Computed values

* ordered Sr0.5Ca0.5F2 (space group P4/mmm, No. 123), compare: mixture: GGA-PBE PBE-optimized volume 15.34 A^3/atom, formation energy (DFT-PBE) -3.910 eV per atom